First-principles data

perovskite SrTiO<sub>3</sub> with 1 Sr replaced by La and 1 Ti by Al in a supercell of 4 formula units, lowest arrangement found, (110) film at -2% biaxial strain, space group Pm by r²SCAN+rVV10 (remark: not checked against measurements; for one orientation of the dopants; its symmetry isn't settled) -> La-site ECoN 10.9, Δr<sub>max</sub>(La) from the ideal site 0.07 Å, avg. bond distance for Ti 1.930 Å, smallest nearest-neighbor distance around Ti 1.888 Å, Ti-site ECoN 6, Δr<sub>max</sub>(Ti) from the ideal site 0.03 Å
La-doped polar orthorhombic Hf<sub>0.5</sub>Zr<sub>0.5</sub>O<sub>2</sub> (Pca2₁) with La on 6.25% of cation sites and charge-compensating vacancies on 1.56% of O sites, (111) film, ε<sub>xx</sub> = ε<sub>yy</sub> = +1%, single SQS cell (Hf<sub>15</sub>Zr<sub>15</sub>La<sub>2</sub>O<sub>63</sub>) by r²SCAN+rVV10 -> effective coordination of La atoms 6.6, mean bond length of lanthanum atoms 2.402 Å, effective coordination of Hf atoms 6.7, mean bond length of hafnium atoms 2.138 Å, effective coordination of Zr atoms 6.5, mean bond length of zirconium atoms 2.146 Å